Calculated properties

We ran HSE06 on r2SCAN+rVV10 geometries on antipolar orthorhombic (Pbca) ZrO2 with La on 6.25% of the cation sites and compensating vacancies on 1.56% of the O sites (clamped to the polar phase's (001) plane at +3% biaxial strain, in its own lowest orientation, one quasi-random Zr30La2O63 cell) (remark: not checked against measurements) and found that its energy referenced to the polar Pca21 film is -1.8 meV per formula unit.